Calculated properties

Task: estimate the r²SCAN result for the (100) surface of TaRuCu2 (I4/mmm) (5.4 Å film).
Answer: specific surface energy 2.8 J m⁻²

Task: estimate the LDA result for the (1 0 0) BaSrSi surface (Pnma) (film thickness 16.8 Å) (remark: doubtful: it includes the strain energy of another functional's geometry).
Answer: specific surface energy 0.8 J m⁻²

Q: What does LDA give for the (010) surface of Sc2GaAlN4 (C2/m) (4.6 Å film) (remark: doubtful: it includes the strain energy of another functional's geometry)?
A: The specific surface energy is 2.9 J m⁻².

Q: What does r2SCAN+rVV10 give for the (1 1 0) MoCu surface (P4/mmm) (film thickness 3.6 Å) (remark: doubtful: it includes the strain energy of another functional's geometry)?
A: The specific surface energy is 2.3 J m⁻².

Task: estimate the HSE06 result for the (1 0 0) CoAu<sub>2</sub>Zn<sub>5</sub> surface (I4/mmm) (film thickness 3.9 Å) (remark: doubtful: it includes the strain energy of another functional's geometry).
Answer: specific surface energy 0.9 J m⁻²

Q: What does HSE06 give for the (0 1 0) K<sub>4</sub>ThO<sub>4</sub> surface (C2/m) (film thickness 3.7 Å)?
A: The specific surface energy is 0.5 J m⁻².

Task: estimate the PBEsol result for the (1 1 0) FeCoPt<sub>2</sub> surface (Pmmm) (film thickness 4.3 Å).
Answer: specific surface energy 2.0 J m⁻²

Task: estimate the r2SCAN+SOC result for the (0 1 0) Ga<sub>4</sub>AlP<sub>3</sub>Sb<sub>2</sub> surface (Cm) (film thickness 8.1 Å) (remark: doubtful: it includes the strain energy of another functional's geometry).
Answer: specific surface energy 0.7 J m⁻²

Q: What does HSE06 give for the (1 0 0) Cs<sub>2</sub>PbCl<sub>2</sub>At<sub>2</sub> surface (I4/mmm) (film thickness 5.7 Å)?
A: The specific surface energy is 0.1 J m⁻².

Task: estimate the r²SCAN result for the (1 1 0) Cs<sub>2</sub>KCrBr<sub>6</sub> surface (Fm-3m) (film thickness 11.8 Å).
Answer: specific surface energy 0.2 J m⁻²

Task: estimate the HSE06 result for the (10-10) Ni<sub>2</sub>CuIn<sub>2</sub> surface (P-3m1) (film thickness 7.1 Å) (remark: doubtful: it includes the strain energy of another functional's geometry).
Answer: specific surface energy 1.5 J m⁻²

Q: What does PBEsol give for the (1 1 0) Sc<sub>2</sub>NiAg surface (P4/mmm) (film thickness 9.0 Å)?
A: The specific surface energy is 1.3 J m⁻².

Q: What does r²SCAN give for the (10-10) AlTiSiN surface (P6<sub>3</sub>mc) (film thickness 9.8 Å) (remark: doubtful: the cells may differ in a second way, such as a distortion that only some of them made, so their differences needn't come from the stated change)?
A: The specific surface energy is 1.2 J m⁻².

Task: estimate the r2SCAN+D3(BJ)+SOC result for the (11-20) LiLuSTe surface (P3m1) (film thickness 8.2 Å).
Answer: specific surface energy 0.7 J m⁻²

Q: What does PET-MAD-S 1.6 (machine-learned potential) give for the (100) surface of Rb2MgCl2Br2 (I4/mmm) (5.0 Å film)?
A: The specific surface energy is 0.2 J m⁻².

Q: What does PBEsol give for the (1 0 0) Co<sub>3</sub>Si surface (I4/mmm) (film thickness 5.3 Å)?
A: The specific surface energy is 2.8 J m⁻².

Task: estimate the PBEsol result for the (100) surface of Co2Pd2Ni3 (Imm2) (3.9 Å film).
Answer: specific surface energy 2.4 J m⁻²

Task: estimate the r2SCAN+D3(BJ)+SOC result for the (11-20) surface of RbSnInCl6 (P312) (14.1 Å film) (remark: doubtful: it includes the strain energy of another functional's geometry).
Answer: specific surface energy 0.1 J m⁻²

Task: estimate the vdW-DF-C09 result for the (0 1 0) eta-AuSn<sub>4</sub> surface (Ccce) (film thickness 17.6 Å) (remark: doubtful: it includes the strain energy of another functional's geometry).
Answer: specific surface energy 0.7 J m⁻²

Q: What does SevenNet-l3i5 (machine-learned potential) give for the (0 1 0) Fe<sub>4</sub>Co surface (Fmmm) (film thickness 7.9 Å)?
A: The specific surface energy is 2.0 J m⁻².

Task: estimate the PET-MAD-S 1.6+D3(BJ) (machine-learned potential) result for the (1 0 1) Rb<sub>2</sub>TeAt<sub>6</sub> surface (I4/m) (film thickness 13.5 Å).
Answer: specific surface energy 0.1 J m⁻²

Task: estimate the PET-OMAD-S (machine-learned potential) result for the (11-20) In<sub>3</sub>Ga<sub>2</sub>P<sub>4</sub>Sb surface (R3m) (film thickness 8.2 Å).
Answer: specific surface energy 0.5 J m⁻²

Task: estimate the r2SCAN+D4 result for the (1 0 0) In<sub>3</sub>AsSb<sub>2</sub> surface (C2/m) (film thickness 9.1 Å).
Answer: specific surface energy 0.4 J m⁻²

Task: estimate the PET-OMat-S (machine-learned potential) result for the (0 0 1) Tl<sub>2</sub>HgSiTe<sub>4</sub> surface (I-42m) (film thickness 14.0 Å).
Answer: specific surface energy 0.4 J m⁻²